DFT results

PBEsol gives the Ni2GeSi(1 1 0) surface in Pmm2, No. 25 (4.5 Å thick film) a surface formation energy of 1.06 J/m^2. PBEsol gives a (0 0 1) slab of galena (PbS) (9.0 Å thick film) (remark: doubtful: it includes the strain energy of another functional's geometry) a surface formation energy of 0.31 J/m^2. r2SCAN gives the (010) surface of Ba2BiTaO6 in C2/m (12.2 Å film) a surface formation energy of 0.66 J/m^2. MACE-MPA-0 (machine-learned potential) gives the (100) surface of RhCo in C2/m (16.6 Å film) a surface formation energy of 2.00 J/m^2. PBE+U predicts that the wurtzite ZnSe(10-10) surface in P63mc, No. 186 (6.9 Å thick film) (remark: doubtful: it includes the strain energy of another functional's geometry) has a surface formation energy of 0.30 J/m^2. In the lab, ZnSe (F-43m) shows a surface energy of 0.6 J/m² ((110) face, fracture energy, fracture experiments). r2SCAN gives the Sc4YN5(1 0 0) surface in C2/m, No. 12 (14.1 Å thick film) a surface formation energy of 3.12 J/m^2. PBE predicts that the CsCl-type LiPb(1 1 0) surface (14.9 Å thick film) (remark: doubtful: it includes the strain energy of another functional's geometry) has a surface formation energy of 0.45 J/m^2. r2SCAN+rVV10 predicts that the epsilon-Ag3Sn(1 0 0) surface (9.8 Å thick film) (remark: doubtful: it includes the strain energy of another functional's geometry) has a surface formation energy of 0.92 J/m^2.